## Ag₂H₂F₅ (Immm, No. 71), (010) facet, 9.6 Å thin film
r2SCAN+SOC results
vacuum work function: 7.28 eV

## Pt5Pd (P4/mmm), (110) surface, 7.8 Å film
HSE06 hybrid DFT results
vacuum work function: 5.54 eV

## Y₃AlSe₂ (Immm, No. 71), (001) facet, 12.7 Å thin film
r2SCAN+rVV10 results
vacuum work function: 2.78 eV

## NbMo₄ (Fmmm, No. 69), (010) facet, 6.7 Å thin film
HISS results
vacuum work function: 4.83 eV

## RbNdO2 (R-3m), (11-20) surface, 3.6 Å film
DFT (PBEsol) results
remark: doubtful: the run may have ended in a false, metastable or unconverged electronic or spin state
vacuum work function: 1.61 eV

## GaBiTe₂ (R3̄m, No. 166), (101̄0) facet, 3.8 Å thin film
TASK results
vacuum work function: 4.50 eV

## VMo₂B₂ (P4/mbm, No. 127), (101) facet, 8.2 Å thin film
DFT (PBEsol) results
vacuum work function: 4.02 eV

## TaSn2 (P6422), (0001) surface, 12.3 Å film
DFT (PBEsol) results
vacuum work function: 4.28 eV

## TaMo4Se10 (P1), sheet, 2 layers
MS1 results
vacuum work function: 5.52 eV

## Pd₂AuAg₂In₂ (C2/m, No. 12), (100) facet, 9.1 Å thin film
HSE03 results
remark: doubtful: the cells may differ in a second way, such as a distortion that only some of them made, so their differences needn't come from the stated change
vacuum work function: 4.04 eV

## CsCuF₃ (P4/mbm, No. 127), (100) facet, 12.9 Å thin film
DFT-LDA results
remark: doubtful
vacuum work function: 5.94 eV

## TiNi₄Al₅ (P4/mmm, No. 123), (110) facet, 6.0 Å thin film
HSE12s results
vacuum work function: 4.57 eV